Sc₂NbB₆ in P6/mmm
functional: r2SCAN
ΔE_f: -1.0 eV atom⁻¹

NaLiCaMgBr₆ in R3
functional: PBEsol+D3(BJ)
remark: doubtful: it includes the strain energy of another functional's geometry
ΔE_f: -1.9 eV atom⁻¹

Sr2CaAu in Pnma
functional: r²SCAN+SOC
remark: doubtful: it includes the strain energy of another functional's geometry
ΔE_f: -0.5 eV atom⁻¹

Ba2Au5SbAs2 in P-4m2
functional: HSE06
remark: doubtful: it includes the strain energy of another functional's geometry
ΔE_f: -0.5 eV atom⁻¹

V₃PtS₇Te in R3m
functional: PBEsol
ΔE_f: -0.7 eV atom⁻¹

CaPt₂AlGe in P4/nmm
functional: mBEEF
remark: doubtful: it includes the strain energy of another functional's geometry
ΔE_f: -1.1 eV atom⁻¹

YIr₃ in C2/m
functional: r²SCAN+rVV10
ΔE_f: -0.6 eV atom⁻¹

Ca2CdI6 in P-31m
functional: r²SCAN+D3(BJ)
ΔE_f: -1.7 eV atom⁻¹